Computed values

According to DFT-PBEsol, tetragonal intermetallic MnPd (P4/mmm) (remark: not the ground state) has a density of 9.292 g/cm³, a mean distance to the nearest neighbour of 2.672 Å and a shortest distance from Mn to its first shell of neighbours of 2.672 Å.
According to DFT-PBEsol, chalcopyrite CdGeP2 (I-42d) has a median energy of the optical transitions of 3.493 eV.
At the PET-OMat-S (machine-learned potential) level, Al5SiTe4 (I4/m) shows an elastic constant C11 of 41.87 GPa, an elastic constant C12 of 33.15 GPa, an elastic constant C13 of 40.54 GPa, an elastic constant C33 of 106.4 GPa and an elastic constant C44 of 29.02 GPa.
At the PET-OMat-S+D3(BJ) (machine-learned potential) level, tetragonal Ga2CdGeAs4 (I-42m) shows a shear modulus (Hill average) of 29.97 GPa, a Young's modulus (Hill average) of 77.22 GPa, an elastic constant C11 of 89.20 GPa, an elastic constant C12 of 47.80 GPa, an elastic constant C13 of 47.67 GPa and an elastic constant C33 of 82.81 GPa.
At the MN12-SX level, monoclinic Al2TeS4 (C2/m) (at the lattice parameters of In2TeS4) shows a computed smallest direct gap of 2.432 eV.
According to DFT-PBEsol, cubic Ag (Fm-3m) (ε_biax = +0.75% in the (110) plane) has a density of states within about 0.2 eV of the Fermi level of 0.264 states/eV per atom, a mean Fermi velocity of 14.17 10⁵ m/s, an energy relative to the unstrained cell of 0.887 meV/atom and a mean in-plane stress, positive in tension of 1.315 GPa.
At the r²SCAN+D3(BJ) level, SnH8 (I-4m2) (at 1 GPa) (remark: doubtful: two programs disagree under rev-vdW-DF2) shows a volume of 10.9 Å³/atom.
According to HSE12s, orthorhombic intermetallic NiPt2Cu3 (Pmmm) has a density of states within about 0.2 eV of the Fermi level of 0.263 states/eV per atom, a spin polarisation near the Fermi level of -21.12 % and a largest spin moment on one atom of 1.615 μB.